Computed values

According to DFT-LDA, HfO₂ in the antipolar Pbca phase with Sr substituting on 3.12% of cation sites and O-site vacancies on 1.56% (compensating) plus 3.12% (uncompensated) of O sites (fully relaxed, single Hf₃₁SrO₆₁ SQS) (remark: not checked against measurements) has a relative energy with respect to the ferroelectric Pca2_1 phase of -12.7 meV per formula unit.

According to r2SCAN meta-GGA, H_i near the a-ZrO₂/a-Al₂O₃ interface (1.6 Å from interface 2 in a-ZrO₂, bonded to 1 O for q = +1 and to 2 Zr for q = -1) (remark: one site in one model; a metastable level in HSE06; the H stays a proton, with its electrons on the stack's own atoms; its depth differs with its charge; the same calculation in HSE06 missed its lab check) has a 0/-1 trap level above the valence band edge of amorphous ZrO₂ of 1.49 eV.